Simulation summary

We ran hybrid DFT (HSE06) on Zr<sub>8</sub>Pd<sub>5</sub>Pt<sub>3</sub>Sn<sub>2</sub>Ge<sub>2</sub>Si<sub>4</sub> (space group Cm, No. 8) and found that its mean bond length at the Pt site for 8-fold coordination is 2.668 Å and its mean bond length at the Pd site for 8-fold coordination is 2.664 Å.
We ran hybrid DFT (HSE06) on Zr<sub>8</sub>PdPt<sub>7</sub>Sn<sub>2</sub>Ge<sub>2</sub>Si<sub>4</sub> (space group Cm, No. 8) and found that its mean bond length at the Pt site for 8-fold coordination is 2.673 Å and its mean bond length at the Pd site for 8-fold coordination is 2.665 Å.
When the palladium platinum germanide Pd<sub>3</sub>Pt<sub>3</sub>Ge<sub>8</sub> (space group P2/m, No. 10) is calculated with DFT (PBEsol), the mean bond length at the Pt site for 8-fold coordination is 2.609 Å and the mean bond length at the Pd site for 8-fold coordination is 2.608 Å.